Computed values

ScCoCsCl6 (C2, #5); r2SCAN+U+rVV10; average QTAIM atomic volume of Cs 38.6 Å^3; average QTAIM atomic volume of Co 10.6 Å^3; average QTAIM atomic volume of Sc 9.6 Å^3; average QTAIM atomic volume of Cl 31.3 Å^3
Sc4CCl6 (Pbam, #55); r2SCAN meta-GGA; average QTAIM atomic volume of Sc 10.3 Å^3; average QTAIM atomic volume of C 18.9 Å^3; average QTAIM atomic volume of Cl 28.2 Å^3